Computed values

Compound	Space group	System	Theory	Result
CsBe4Sb3	P4/mmm	-	GGA-PBEsol	elastic constant C33 53.10 GPa; elastic constant C44 23.39 GPa; νH 0.271; vL (polycrystal) 3.611 km/s; aggregate shear-wave velocity VS 2.023 km/s; Debye characteristic temperature from elastic data 236.9 K
Hf3 Ni2 Pd1	P4/mmm	-	GGA-PBEsol	elastic constant C33 209.2 GPa; elastic constant C44 45.78 GPa; νH 0.397; vL (polycrystal) 4.062 km/s; aggregate shear-wave velocity VS 1.682 km/s; Debye characteristic temperature from elastic data 223.8 K
Sr2TeCl2	R-3m	on the lattice of Sr2TeBr2	HSE06+D3	elastic constant C33 1.74 GPa; elastic constant C44 0.61 GPa; νH 0.194
Ag1 C2 Li1	P-6m2	-	r²SCAN	elastic constant C33 411.8 GPa; elastic constant C44 2.97 GPa; νH 0.310